[LAK on r2SCAN geometries] amorphous multicomponent oxide with In, Ga and Zn cations in a mole ratio of 4:2:3, In atom (neighbours O at 2.05, 2.08, 2.11, 2.20 and 2.22 Å; H at 2.18 Å; nearest metal Ga at 3.23 Å; 2.18 Å from the defect) at interstitial H (charge 0; as H on metal; nearest metals In at 2.0 Å, In at 2.2 Å, Ga at 2.3 Å, In at 2.5 Å and In at 3.3 Å) (remark: a learned potential made the glass; this form is never the stable one in HSE06): net s spin on the atom (in its PAW sphere) = -0.006 electrons, net p spin on the atom (in its PAW sphere) = -0.008 electrons, net d spin on the atom (in its PAW sphere) = 0.001 electrons
[HSE06 on r2SCAN geometries] a-InGaO (In:Ga = 1:2), Ga atom (neighbours O at 1.89, 1.91 and 2.02 Å; H at 1.79 Å; nearest metal In at 2.79 Å; 1.54 Å from the defect) at an O vacancy holding one H (charge -1; as H on metal; the missing O was bonded to 2 In and 1 Ga; nearest metals Ga at 1.5 Å, In at 2.0 Å, In at 2.4 Å, Ga at 3.0 Å and Ga at 3.4 Å) (remark: such values missed their lab check; a learned potential made the glass; metals trap two of the electrons, and in HSE06 such forms are almost never as stable as charge +1): quadrupole coupling C_Q of ⁷¹Ga = 14.3 MHz, field-gradient asymmetry η = 0.53
[transition-state theory on rev-vdW-DF2//r2SCAN+rVV10] clean W(110), reaction Mo(CO)6 → Mo(CO)6* (between the inhibitors) at a full inhibitor layer of isopropanol (bound by iPrOH → C3H7O* + ½ H2; 4.0 per nm²), less one molecule per cell,, A = 1.48 nm², P = 10 Pa (remark: not checked against measurements; from a constrained structure, not a true saddle; the inhibitors move aside, over an unknown barrier; the top may be a constrained point on the way into the layer; with estimated vibrations): log10 of the rate constant of the reaction from the adsorbed state in s⁻¹ (250 °C) = 4.6
[rev-vdW-DF2//r2SCAN+rVV10] H-terminated Si(001)-(2×1) under −1.5% in-plane strain, reaction PH3(g) + H* → PH2* + H2(g) (exchange with a surface group; the two bonds swap partners) at a surface Si atom, 2.29 nm² surface cell (remark: not checked against measurements): adsorption energy before reaction (negative if bound) = -0.19 eV, reaction energy (from the separated reactants to the separated products) = -0.31 eV, reaction energy (from the separated reactants to the adsorbed products, before desorption) = -0.35 eV, desorption energy of the gaseous product = 0.04 eV
[LC-ωPBE-D3(BJ)/SMD//B3LYP-D4] the aqueous reaction Cl2 + Si(OH)3(SiH3) → SiCl(OH)3 + SiH3Cl, undissociated molecules at 1 mol/L in pure water, no explicit solvent (remark: checked against only a few measurements): Gibbs energy of reaction at 25 °C = -387.7 kJ/mol
[PBEsol ΔSCF on r2SCAN+rVV10 geometries] bare Cu(111), surface Cu atom (bonded to 9 Cu, and to 2 Si of the adsorbate; 0.1 Å above the adsorbate-free surface's top heavy atom; one of 2 alike) beside intact adsorbed Si3H8, coverage 1.14 per nm² (remark: its lab check passed, but had no case like this; partly dissociated, with a bond stretched by over 18%): core-level Cu 2p3/2 binding energy (from the Fermi level, calibrated to one measured line) = 933.43 eV, core-level Cu 2p3/2 binding-energy shift (relative to the substrate's own line) = 0.62 eV
[RPBE on r2SCAN geometries] titanium disilicide (TiSi2) in #70, vacancy-assisted In migration, occupying the Si lattice site, associated with a missing Si atom, lattice constants in the order c > b > a (remark: the same calculation in r2SCAN missed its lab check): activation energy of diffusion at a fixed vacancy concentration = 0.47 eV
[r2SCAN+rVV10] single Rh adatom on suspended graphene containing a divacancy with its 4 edge atoms alternately replaced by N and O (remark: this method missed its lab check): binding energy (at its deepest site, against the free atom, positive if bound) = 4.00 eV, energy relative to the free atom (at the transition state for passing through) = -2.41 eV, energy relative to bulk Rh (at its deepest site) = 1.79 eV, energy relative to bulk Rh (at the transition state for passing through) = 3.37 eV, energy relative to an adatom on the pristine sheet (at its deepest site) = -2.61 eV, energy relative to an adatom on the pristine sheet (at the transition state for passing through) = -1.02 eV
[r2SCAN+rVV10] t-phase (P42/nmc) HfO2 with Y and Gd dopants on 3.12% and 3.12% of the cation sites and compensating vacancies on 1.56% of the O sublattice, cell and ions relaxed to zero stress, single Hf30YGdO63 SQS cell (remark: not checked against measurements): Hill bulk modulus = 202 GPa, Hill shear modulus = 57 GPa
[RPBE] asymmetric 50° (-3 0 1)/(-5 -1 8) GB in C11b-MoSi2 (remark: not checked against measurements): grain boundary energy = 2.12 J/m²
[r2SCAN with HSE06 band edges] 4H-carborundum in #186, Na interstitial (remark: a lower state may be missing): highest stable charge = 1 e, lowest stable charge = 0.00 e
[RPBE//r2SCAN+rVV10] clean Mo(110), reaction tBuCOOH → C5H9O2* + H* (by C-H scission; tBuCOOH = pivalic acid), 1.12 nm² supercell (remark: not checked against measurements): reaction energy (from the separated reactants to the adsorbed products, with the surface annealed) = 0.00 eV